Computed values

Compound & Space group & Case & Theory & Remark & Substitution energy [eV] \\
\hline
CoY2LaSr & #10 & Zr_La, 1-in-6 replacement & r²SCAN & - & 0.54 \\
hexagonal GaYO3 & #185 & S_O (site 3 of 4), 1-in-18 replacement & PBEsol & - & 3.58 \\
In3GaO6 & R-3 & Ge substituting for Ga (site 2 of 2), 1 in 4 & vdW-DF2 & doubtful & 0.92 \\
Sn3TiS7Se & #160 & As_S (site 3 of 3), 1-in-14 replacement & r²SCAN & - & 1.72 \\
Zr2Ni3CuGa2 & P3m1 & Pb substituting for Ga (next to 3 Cu and 3 Ni), 1 in 8 & PET-MAD-S 1.6 (machine-learned potential) & - & 1.25 \\
NbWMoCu & F-43m & Co substituting for Cu, 1 in 8 & PBEsol & - & -0.63 \\
BiAu2Sr2 & #127 & Pt_Au, 1-in-12 replacement & PBEsol & - & 0.08 \\
In7Sc3 & #2 & Nb_Sc (next to 10 In and 2 Sc), 1-in-9 replacement & HSE06 & - & 1.27 \\
orthorhombic MgGeN2 & #33 & Si_N (site 2 of 2), 1-in-16 replacement & rMS-RPBEl & - & 4.59 \\
Ag3Ca4Ge & #166 & Bi_Ge, 1-in-4 replacement & r²SCAN & - & -0.47 \\
InTi2N & #194 & Be_In, 1-in-8 replacement & MS1 & doubtful: it includes the strain energy of another functional's geometry & 0.84 \\
Ti2ScLiO6 & #26 & Mg_Li, 1-in-4 replacement & PBEsol & - & 0.31 \\
Ti2UO6 & #12 & Sc_Ti, 1-in-8 replacement & r²SCAN & doubtful: it includes the strain energy of another functional's geometry & -1.26 \\
Ga3NiRh2 & #123 & Sn_Ga (14-fold site), 1-in-12 replacement & r2SCAN+rVV10 & - & 1.06 \\
Al2GaZr & #123 & Hf_Zr, 1-in-8 replacement & PBEsol & - & 0.42 \\
Heusler Co2FeGe & - & In_Fe, 1-in-8 replacement & PET-OMat-S (machine-learned potential) & - & 1.30 \\
RbBr2Cl & #2 & F_Cl, 1-in-6 replacement & HSE06 & - & -1.29 \\
CsRbCd2Sb2 & P4mm & Te substituting for Sb (site 1 of 2), 1 in 8 & r²SCAN & - & -0.77 \\
β-B3Si & - & Fe_Si (site 1 of 2), 1-in-8 replacement & PBEsol & - & 2.58 \\
Pb5Ba3 & #63 & Ag_Pb (11-fold site), 1-in-20 replacement & r²SCAN & - & 1.07 \\
WHfSi2C4 & #156 & Al_Si (site 1 of 2), 1-in-8 replacement & HSE06 & doubtful: it includes the strain energy of another functional's geometry & 0.49 \\
Ta2Si & #140 & Re_Si, 1-in-8 replacement & PBEsol & - & 2.16 \\
BiY2O2 & #139 & Ge_Bi, 1-in-5 replacement & MACE-MPA-0 (machine-learned potential) & - & 0.88 \\
TaSi2C3 & #8 & W_Ta (site 2 of 2), 1-in-6 replacement & MACE-MPA-0 (machine-learned potential) & - & 0.73 \\
chalcopyrite CdSiP2 & - & Cr_Cd, 1-in-10 replacement & HSE06 & - & 0.07 \\
Sn2Ag2Au3 & #12 & In_Ag, 1-in-8 replacement & PBEsol & - & -0.21 \\
SnCu3 & #139 & Ni_Cu (site 2 of 2), 1-in-24 replacement & GAM & doubtful: it includes the strain energy of another functional's geometry & -0.49 \\
InPt2ScSr & #119 & Cd_In, 1-in-5 replacement & r2SCAN+SOC & - & 0.57 \\
ZnCu2SiS2Te2 & #42 & As_Te, 1-in-8 replacement & HSE06 & - & 0.57 \\
WTiO4 & Pmc21 & N substituting for O (next to 2 W), 1 in 16 & r²SCAN & - & 1.48 \\
KCl3 & #2 & S_Cl (4-fold site), 1-in-24 replacement & LDA & doubtful: it includes the strain energy of another functional's geometry & 1.41 \\
As8Se3 & #166 & P_Se (6-fold site), 1-in-12 replacement & rVV10 & - & 0.50 \\